DFT results

* Hf4N3 (I4/mmm), (100) surface, 11.2 Å film: DFT-PBEsol average DOS within approximately ±0.2 eV of the Fermi level 0.477 states/eV per atom